Calculated properties

MgLi2SiSe3S (Cm) was studied in DFT (PBEsol), where its energy of formation equals -1.00 eV/atom.